| Formula | Space group | Case | Functional | E_surf [J/m²] |
|---|---|---|---|---|
| β-Nb2C(10-10) | - | 6.2 Å thin film | r²SCAN | 3.07 |
| La3Sb2S(10-10) | P-3m1 | 15.3 Å thin film | GGA-PBEsol | 1.31 |
| PtMg2Sr(11-20) | R3m | 13.8 Å thin film | r²SCAN | 0.75 |
| WTiN(110) | I41md | 8.9 Å thin film | GGA-PBEsol | 3.17 |